Calculated properties

r²SCAN run on EuNi5As3 (0 1 0) (space group Cmcm), terminated by half a plane of Ni, with 2 Ni and 3 As beneath finished: specific surface energy = 1.3 J m-2
r²SCAN run on TmNiSi2 (1 3 1) (space group Cmcm), Ni-terminated, with Si beneath finished: specific surface energy = 1.5 J m-2
r²SCAN run on YRuSi (0 0 1) (space group Pnma), Y-terminated, with Si beneath finished: specific surface energy = 1.7 J m-2
r²SCAN run on NbCoB2 (space group Pnma), (101) surface, ending in 2 Co over 2 B finished: specific surface energy = 3.2 J m-2
r²SCAN run on SrP3 (2 0 -3) (space group C2/m), SrP5-terminated, with SrP beneath finished: specific surface energy = 0.8 J m-2
r2SCAN+rVV10 run on VF5 (space group Pnma), (001) surface, ending in half a plane of F over F finished: specific surface energy = 0.1 J m-2
r²SCAN run on ZrSnTe (1 0 1) (space group P4/nmm), Te-terminated, with Sn beneath finished: specific surface energy = 0.8 J m-2
r²SCAN run on LaZn2 (1 1 0) (space group Imma), Zn-terminated, with La beneath finished: specific surface energy = 1.1 J m-2